First-principles data

compound  theory  remark  result
CsICl2(01-12) [R-3m] on top of Ba3Nb2O8(01-12) [R-3m], coincidence cell 3  r2SCAN+rVV10  -  work of separation 0.382 J/m²; shortest distance across 2.88 Å; interface dipole 0.566 eV
P4/mmm BaNb4O6(001) on F-43m CdS(100)  r2SCAN+rVV10  this method failed a lab check: work of separation  work of separation 1.04 J/m²
Pm-3m Cu3Au(100) on Fm-3m MgO(100)  r2SCAN+rVV10  this method failed a lab check: work of separation  work of separation 0.873 J/m²
ZrSi2(021) [Cmcm] on top of TaN(100) [Fm-3m]  r2SCAN+rVV10  -  work of separation 2.03 J/m²; shortest distance across 2.07 Å; contact potential 1.82 eV
Nb(100) [Im-3m] on top of GaSe(0001) [P63/mmc], coincidence cell 2  r2SCAN+rVV10  this method failed a lab check: work of separation  work of separation 2.09 J/m²
Ta(100) [Im-3m] on top of AgGaS2(110) [I-42d]  r2SCAN+rVV10  this method failed a lab check: work of separation  work of separation 3.24 J/m²
MgAl2C2(10-11) [P-3m1] on top of LaBO3(100) [Pnma], coincidence cell 2  r2SCAN+rVV10  -  work of separation 1.39 J/m²; shortest distance across 1.73 Å; interface dipole 0.419 eV
P-3m1 Sm2O2S(0001) on P63/mmc WSe2(0001)  r2SCAN+rVV10  -  work of separation 0.359 J/m²; shortest distance across 3.07 Å; interface dipole -0.0412 eV
TaN(100) [Fm-3m] on top of V3B2(110) [P4/mbm]  r2SCAN+rVV10  -  work of separation 4.18 J/m²; shortest distance across 2.17 Å; contact potential -1.90 eV
RuAl(110) [Pm-3m] on top of Ti3AlN(110) [Pm-3m], coincidence cell 3  r2SCAN+rVV10  -  work of separation 4.90 J/m²; shortest distance across 2.45 Å; contact potential 1.38 eV
C2/c Pd5B2(100) on I4/mcm Mo2B(101)  r2SCAN+rVV10  -  work of separation 3.89 J/m²; shortest distance across 2.26 Å; contact potential 0.303 eV
SrZnF4(112) [I41/a] on top of MnS(100) [Fm-3m]  r2SCAN+rVV10  -  work of separation 0.870 J/m²; shortest distance across 1.99 Å; interface dipole 0.290 eV